DFT-LDA run on Sc/Nb co-substituted Pca2₁ HfO2 (Sc on 12.5% of cation sites, Nb on 12.5% of cation sites), mechanically free, single Hf24Sc4Nb4O64 SQS, monodomain, long axis as 1, polarization as 3, sign of P taken from the fluorite reference (remark: not checked against measurements) finished: piezoelectric constant d33 = -2.3 pm/V, piezoelectric constant d31 = -2.3 pm/V, piezoelectric constant d32 = -2.0 pm/V, piezoelectric constant d15 = -2.6 pm/V, piezoelectric constant d24 = 8.1 pm/V, piezoelectric constant d33,f of a clamped film (along c) = -3.76 pm/V
hybrid DFT (HSE06) run on B-doped wurtzite AlN with B on 16.7% of cation sites, confined to alternate (0001) planes, Al40B8N48 supercell, zero stress, monodomain (remark: the same calculation in r2SCAN+rVV10 missed its lab check) finished: piezoelectric constant d33 = 5.0 pm/V, piezoelectric constant d31 = -2.0 pm/V, piezoelectric constant d15 = -1.9 pm/V, piezoelectric constant d33,f of a clamped film (along c) = 3.87 pm/V
r2SCAN+rVV10 run on polar orthorhombic (Pca21) HfO2 with Gd on 12.5% of the cation sites, Ge on 6.25% of the cation sites and compensating vacancies on 3.12% of the O sites, stress-free, one quasi-random Hf26Gd4Ge2O62 cell, single domain, axis 1 the long one and 3 along the polarization as counted from fluorite (remark: not checked against measurements) finished: piezoelectric constant d33 = -1.6 pm/V, piezoelectric constant d31 = 0.8 pm/V, piezoelectric constant d32 = -1.7 pm/V, piezoelectric constant d15 = 4.1 pm/V, piezoelectric constant d24 = 15.4 pm/V, piezoelectric constant d33,f of a clamped film (along c) = -2.00 pm/V
DFT (r2SCAN) run on Mg and Ta co-doped wurtzite GaN (8.33% and 4.17% of cation sites, respectively), σ = 0, monodomain, single SQS configuration, Ga42Mg4Ta2N48 (remark: the same calculation in r2SCAN+rVV10 missed its lab check) finished: piezoelectric constant d33 = 3.3 pm/V, piezoelectric constant d31 = -1.6 pm/V, piezoelectric constant d15 = -2.9 pm/V, piezoelectric constant d33,f of a clamped film (along c) = 2.46 pm/V
DFT (r2SCAN) run on ZrO2 in the polar orthorhombic Pca2_1 structure with Al replacing 6.25% and Gd replacing 6.25% of the cations, charge-balanced by vacancies on 3.12% of the O sites, mechanically free, single Zr28Al2Gd2O62 SQS, monodomain, long axis as 1, polarization as 3, sign of P taken from the fluorite reference (remark: not checked against measurements; a more distorted form of the stress-free polar phase is lower) finished: piezoelectric constant d33 = -3.9 pm/V, piezoelectric constant d31 = -5.1 pm/V, piezoelectric constant d32 = -1.9 pm/V, piezoelectric constant d15 = -5.8 pm/V, piezoelectric constant d24 = 11.7 pm/V, piezoelectric constant d33,f of a clamped film (along c) = -5.71 pm/V
DFT-LDA run on wurtzite Al0.75Sc0.25N with Si on 2.08% of the cation sites and C on 2.08% of the anion sites, stress-free, one quasi-random Al35Sc12SiCN47 cell, single domain (remark: the same calculation in r2SCAN+rVV10 missed its lab check) finished: piezoelectric constant d33 = 20.1 pm/V, piezoelectric constant d31 = -7.3 pm/V, piezoelectric constant d15 = -2.8 pm/V, piezoelectric constant d33,f of a clamped film (along c) = 11.35 pm/V
hybrid DFT (HSE06) run on polar orthorhombic (Pca21) Hf0.5Zr0.5O2 with Ti on 12.5% of the cation sites, mechanically free, single Hf14Zr14Ti4O64 SQS, monodomain, long axis as 1, polarization as 3, sign of P taken from the fluorite reference (remark: not checked against measurements; uncertain, as one strain is very soft; functionals disagree widely) finished: piezoelectric constant d33 = -7.6 pm/V
DFT-LDA run on Y-doped wurtzite AlN with Y on 16.7% of cation sites, filling adjacent (0001) planes one after another, Al40Y8N48 supercell, zero stress, monodomain (remark: the same calculation in r2SCAN+rVV10 missed its lab check) finished: piezoelectric constant d33 = 7.4 pm/V, piezoelectric constant d31 = -3.1 pm/V, piezoelectric constant d15 = -11.9 pm/V, piezoelectric constant d33,f of a clamped film (along c) = 4.91 pm/V